Ba2TbSbO6 (Fm-3m), ion: Cu, by: interstitial, directions: 1 by a search for hops corrected in HSE06 (with a learned potential, which alone relaxed some or all structures) -> copper interstitial migration energy along the most favorable pathway (HSE06) 1.285 eV
GaBaN (P4/nmm, No. 129), ion: Cu, by: interstitial, directions: 1 by a search for hops corrected in HSE06 (with a learned potential, which alone relaxed some or all structures) (remark: here with no correction for the supercell's size) -> copper interstitial migration energy along the most favorable pathway (HSE06) 0.968 eV
Cr2SnTeO8 (Cmmm) by HSE06 (on a learned potential's structures, which DFT didn't relax again where its forces were small, with any size correction from that potential's own relaxations, and in HSE06's lattice) (remark: here with no correction for the supercell's size) -> copper interstitial migration energy along the most favorable pathway (HSE06) 1.202 eV
ordered Ga0.5Al0.5N (P3m1, No. 156) by a search for hops corrected in HSE06 (with a learned potential, which alone relaxed some or all structures) -> copper interstitial migration energy along the most favorable pathway (HSE06) 0.778 eV
NiTa2O6 (P42/mnm) by a search for hops corrected in HSE06 (with a learned potential, which alone relaxed some or all structures) -> copper interstitial migration energy along the most favorable pathway (HSE06) 0.552 eV
ZrMgO3 (R3c, No. 161) by HSE06 (on a learned potential's structures, which DFT didn't relax again where its forces were small, with any size correction from that potential's own relaxations, and in HSE06's lattice) -> copper interstitial migration energy along the most favorable pathway (HSE06) 1.496 eV
VYO4 (I41/amd, No. 141), ion: Cu, by: interstitial, directions: 1 by a search for hops corrected in HSE06 (with a learned potential, which alone relaxed some or all structures) -> copper interstitial migration energy along the most favorable pathway (HSE06) 0.054 eV
FeKSiO4 (P31c, No. 159) by HSE06 (on a learned potential's structures, which DFT didn't relax again where its forces were small, with any size correction from that potential's own relaxations, and in HSE06's lattice) -> copper interstitial migration energy along the most favorable pathway (HSE06) 0.861 eV